Simulation summary

According to r²SCAN, gallium incorporated on the zinc sublattice (GaZn) in orthorhombic ordered Mg0.5Zn0.5S [Pmc21] (1 out of 8) has a total spin magnetic moment of the cell of 0.997 Bohr magnetons and a maximum atom-resolved spin moment of 0.299 Bohr magnetons. According to PBEsol, Mn substituting for V (next to 1 Al, 7 Cr and 6 V) in V6Cr5Al [C2/m] (1 in 12) has an electronic density of states near the Fermi level (within about 0.4 eV) of 0.838 states/eV per atom. At the PBEsol level, tetragonal Ta3Nb4Rh [P4/mmm] (remark: without LO-TO splitting) shows a highest-frequency Γ mode without LO–TO splitting of 213 cm-1. At the HSE06 level, triclinic V2Mo13 [P-1] (remark: doubtful: it includes the strain energy of another functional's geometry) shows an E_f of -0.1 eV atom⁻¹. According to HSE06, the (10-10) surface of Hf5MoN6 [P-62m] (13.8 Å film) (remark: doubtful: it includes the strain energy of another functional's geometry) has a surface energy of 2.7 J/m². At the PBEsol level, phosphorus incorporated on the sulfur sublattice (PS) (site 1 of 6) in monoclinic PbCd5S6 [Pm] (1 out of 12) (remark: doubtful) shows a total spin magnetic moment of the cell of 0.181 Bohr magnetons and a maximum atom-resolved spin moment of 0.022 Bohr magnetons. At the r²SCAN level, a neutral vanadium vacancy (Vac_V) (site 3 of 3) in trigonal HfV3Al2C2 [P3m1] (cell size N_atoms = 32) shows an electronic density of states near the Fermi level (within about 0.4 eV) of 0.493 states/eV per atom. According to r²SCAN, W substituting for Ti in Ti4O5 [I4/m] (1 in 16) has a substitution energy of 4.7 eV.